{"formula": "Zr3TiSe8", "sg": "Imm2", "xc": "PBEsol", "formation energy [eV/atom]": -1.13}
{"formula": "CuHg2AlSe4", "sg": "Cm", "xc": "WC", "remark": "doubtful: it includes the strain energy of another functional's geometry", "formation energy [eV/atom]": -0.36}
{"formula": "LaNiAs2", "sg": "No. 129", "xc": "r²SCAN", "formation energy [eV/atom]": -1.01}
{"formula": "Cd2PbS3", "sg": "I4/mmm", "xc": "vdW-DF-C09", "remark": "doubtful: it includes the strain energy of another functional's geometry", "formation energy [eV/atom]": -0.68}
{"formula": "CrRh2Ge", "sg": "No. 139", "xc": "MS0", "remark": "doubtful: it includes the strain energy of another functional's geometry", "formation energy [eV/atom]": -0.51}
{"formula": "Be2SSe", "sg": "I-42d", "xc": "PBEsol+D3(BJ)", "formation energy [eV/atom]": -0.96}
{"formula": "ZrTaW", "sg": "No. 74", "xc": "LAK", "remark": "doubtful: it includes the strain energy of another functional's geometry", "formation energy [eV/atom]": -0.03}
{"formula": "ordered Sn0.5Ge0.5Te2", "sg": "No. 112", "xc": "PBEsol", "formation energy [eV/atom]": 0.00}
{"formula": "Ga4B2P5Sb", "sg": "No. 156", "xc": "r²SCAN", "formation energy [eV/atom]": -0.14}
{"formula": "CuAgAl2S3Te", "sg": "No. 6", "xc": "r²SCAN", "formation energy [eV/atom]": -0.70}
{"formula": "Nb2V2C3", "sg": "No. 12", "xc": "LDA", "remark": "doubtful: it includes the strain energy of another functional's geometry", "formation energy [eV/atom]": -0.66}
{"formula": "TlNbO4", "sg": "No. 13", "xc": "SevenNet-0 (machine-learned potential)", "formation energy [eV/atom]": -1.80}
{"formula": "AuCuBi2O2S2", "sg": "No. 115", "xc": "r²SCAN+D3(BJ)", "formation energy [eV/atom]": -0.70}
{"formula": "FeMo", "sg": "No. 221", "xc": "r²SCAN", "formation energy [eV/atom]": 0.22}
{"formula": "V2Ga", "sg": "No. 63", "xc": "r²SCAN", "remark": "doubtful: the cells may differ in a second way, such as a distortion that only some of them made, so their differences needn't come from the stated change", "formation energy [eV/atom]": -0.24}
{"formula": "Pd5Cu3", "sg": "P63/mcm", "xc": "LDA", "remark": "doubtful: it includes the strain energy of another functional's geometry", "formation energy [eV/atom]": 0.08}
{"formula": "SrFe2Se6", "sg": "No. 162", "xc": "LDA", "remark": "doubtful: it includes the strain energy of another functional's geometry", "formation energy [eV/atom]": -0.49}
{"formula": "AlB3N3As", "sg": "No. 6", "xc": "LAK", "remark": "doubtful: it includes the strain energy of another functional's geometry", "formation energy [eV/atom]": -0.57}
{"formula": "W3TaS2Se4Te2", "sg": "No. 156", "case": "P3m1 atomic arrangement with 4% mixed pairs", "xc": "mBEEF", "remark": "doubtful: it includes the strain energy of another functional's geometry", "formation energy [eV/atom]": -0.46}
{"formula": "Ag2BiPO6", "sg": "C2/m", "xc": "MS2", "remark": "doubtful: it includes the strain energy of another functional's geometry", "formation energy [eV/atom]": -1.12}
{"formula": "Ge5Si7C4", "sg": "Pm", "xc": "MACE-MPA-0 (machine-learned potential)", "formation energy [eV/atom]": 0.31}
{"formula": "Ca2Pb3O8", "sg": "C2/m", "xc": "TM", "remark": "doubtful: it includes the strain energy of another functional's geometry", "formation energy [eV/atom]": -1.65}
{"formula": "Al3GaS4Te2", "sg": "No. 8", "xc": "PET-OMAD-S (machine-learned potential)", "formation energy [eV/atom]": -0.69}
{"formula": "Ti5In4Ge", "sg": "No. 123", "xc": "r²SCAN", "formation energy [eV/atom]": -0.30}